Computed values

V₃Ta₃N₁₀ (space group #38)
functional: rMS-RPBEl
remark: doubtful: it includes the strain energy of another functional's geometry
ΔH_mix relative to Ta₃N₅ (Cmcm) and V₃N₅ (Cmcm): 30.71 meV atom⁻¹